Calculated properties

bare Mo(110), MoO2Cl2 adsorbed on a full inhibitor layer of diethyl sulfide (bound by Et2S → C2H5S* + C2H5*; 2.6 per nm²), 1.54 nm² cell by r2SCAN+rVV10 (remark: not checked against measurements; the inhibitors move aside, over an unknown barrier) → molecular adsorption energy (negative if bound) -4.04 eV
the reaction Ru(acac)3(g) + 9/2 N2H4(g) → Ru(s) + 9 HCN(g) + 6 CO(g) + 15 H2(g), acac: acetylacetonate by RPBE//rev-vdW-DF2 (remark: this method missed its lab check, putting depositions too far uphill) → electronic reaction energy 16.09 eV, reaction free energy with each gas at 1 bar (200 °C) -4.74 eV, reaction free energy with each gas at 1 bar (300 °C) -8.19 eV, reaction free energy with each gas at 1 bar (400 °C) -11.67 eV
surface step NH3* + O* → NH2* + OH* on the (111) face of iridium by RPBE//rev-vdW-DF2 (remark: not checked against measurements) → reaction energy (each species adsorbed separately) 0.64 eV
4H-SiC, (O_C–O_C) defect complex, 4H polytype, charge 0, C1 symmetry, atom: the defect's O with the shorter distance to its nearest Si, with 2 Si as neighbours by r2SCAN meta-GGA → single-atom (Einstein) wavenumber (stiffest axis, with all other atoms held) 815 cm-1, single-atom (Einstein) wavenumber (middle axis, with all other atoms held) 478 cm-1, single-atom (Einstein) wavenumber (softest axis, with all other atoms held) 303 cm-1
underdense amorphous InGaZnO4 of density 5.53 g/cm³, O atom (bonded to 3 In and 1 Zn; 2.91 Å from the defect) at an O vacancy holding one H (charge +1; as H on metal; the missing O was bonded to 2 In and 1 Zn; nearest metals In at 2.1 Å, In at 2.1 Å, Zn at 2.7 Å, Zn at 3.6 Å and Zn at 3.6 Å) by r2SCAN meta-GGA (remark: such values missed their lab check; a learned potential made the glass) → quadrupole coupling C_Q of ¹⁷O -1.67 MHz, field-gradient asymmetry η 0.21
P–Ca pair (neutral atoms, isolated), lowest electronic state found, unrestricted calculation by scalar-relativistic r2SCAN → net number of unpaired spins (1.6 Å apart) 1, net number of unpaired spins (1.8 Å apart) 1, net number of unpaired spins (2 Å apart) 1, net number of unpaired spins (2.2 Å apart) 1
reaction AlCl3* + ScCl3* → AlCl4* + ScCl2* on the Al/Sc-terminated Al3Sc(111) surface by r2SCAN+rVV10//rev-vdW-DF2 (remark: the same calculation in rev-vdW-DF2 missed its lab check; only an estimate, as no saddle converged; further bonds break past the saddle; the top lies below the separated reactants or products) → activation barrier from the separately adsorbed reactants 0.41 eV
the gas-phase dissociation EtC≡CEt → CH3CH2CCCH2 + CH3, parent molecule: 3-hexyne by r2SCAN-D4//ωB97X-D3(BJ) (remark: not checked against measurements) → bond dissociation energy at 0 K 2.80 eV
As dangling bond with mixed Al/Ga/In back bonds (one of each) near the As-terminated In0.5Ga0.5As(001)/Al2O3 interface, 1.0 Å into the In0.5Ga0.5As from interface 2, the lower As-terminated (001) face of In0.5Ga0.5As against Al2O3, total charge 0, reaction: As-H + H2O → As-OH + H2 by r2SCAN+rVV10 (remark: one path at one site in one model; an end point may not be fully relaxed; the path dips below its start; not checked against measurements) → energy of the initial state relative to the neutral passivated site alone and H2O in the gas -0.40 eV
tetragonal PbTiO3, Ni_Pb center by r2SCAN with HSE06 band edges + a polaron self-interaction correction (remark: such peaks were too low in GaN; this method missed its lab check on levels) → emission peak if radiative (electron capture at charge +1) 1.36 eV
GaSb, Si_Sb center by r2SCAN+rVV10 with HSE06 band edges + a hydrogenic model with r2SCAN's band mass (remark: an unsure finite-size correction; spin-orbit coupling matters here, and is left out; this method missed its lab check) → transition level above valence band (0/-1) 0.02 eV, transition level below conduction band (0/-1) 0.86 eV [expt.: GaSb (F-43m): defect level above the valence band = 9.4 meV (for Si, acceptor, Sb site)]
perovskite-type SrTiO3 in which gallium replaces 1 of the titanium atoms and fluorine replaces 1 of the oxygen atoms in 8 formula units, lowest in energy of the configurations tested, no applied stress, space group Pm by r2SCAN+rVV10 (remark: not checked against measurements; its symmetry isn't settled) → effective coordination number of Ti 5.9, largest displacement of Ti from its ideal site 0.16 Å, mean bond length of Ga 1.960 Å, shortest bond of Ga 1.918 Å, effective coordination number of Ga 5.9, largest displacement of Ga from its ideal site 0.06 Å